solid Pt(C8H8F6NO2)2 (C8H8F6NO2 has SMILES COCCN=C(C=C([O-])C(F)(F)F)C(F)(F)F), hypothetical molecular crystal built by substitution in the Pd analogue's structure, P1̄, 2 f.u. in the primitive cell, crystallographic disorder replaced by an ordered arrangement | rev-vdW-DF2 (remark: this method missed its lab check on differences between like compounds; this functional's sublimation energies depend on the pseudopotentials) | sublimation enthalpy at 298 K: 137.1 kJ/mol
solid Rh(C6H8)(C5H4Me) (C6H8 has SMILES C1=CCCC=C1), molecular crystal, space group P21/c, 4 formula units per primitive cell, hypothetical packing copied from the Ir analogue | PBE0-D4//rev-vdW-DF2 (remark: the same calculation in rev-vdW-DF2 missed its lab check on differences between like compounds) | sublimation enthalpy at 298 K: 86.5 kJ/mol
solid Mn(C5H4tBu)2, molecular crystal, space group P21/c, Z = 2 in the primitive cell | r2SCAN+rVV10//rev-vdW-DF2 (remark: the same calculation in rev-vdW-DF2 missed its lab check on differences between like compounds) | sublimation enthalpy at 298 K: 110.3 kJ/mol
solid Pb(C6H12NS2)2 (C6H12NS2 has SMILES CCN(C(=S)[S-])C(C)C), molecular crystal, space group C2/c, Z = 2 in the primitive cell | rev-vdW-DF2 (remark: this method missed its lab check on differences between like compounds; this functional's sublimation energies depend on the pseudopotentials) | sublimation enthalpy at 298 K: 172.2 kJ/mol
sublimation In2(C8H18As)2(Et)4(s) → In2(C8H18As)2(Et)4(g) (C8H18As has SMILES CC(C)(C)[As-]C(C)(C)C), molecular crystal, space group P2/c, Z = 2 in the primitive cell | r2SCAN-D4//rev-vdW-DF2 (remark: the same calculation in rev-vdW-DF2 missed its lab check on differences between like compounds) | sublimation enthalpy at 298 K: 134.9 kJ/mol
solid Zr(C6H10NO)2(NEt2)2 (C6H10NO has SMILES CN=C(C)C=C(C)[O-]), molecular crystal, space group C2/c, 2 formula units per primitive cell | r2SCAN+rVV10//rev-vdW-DF2 (remark: the same calculation in rev-vdW-DF2 missed its lab check on differences between like compounds) | sublimation enthalpy at 298 K: 136.6 kJ/mol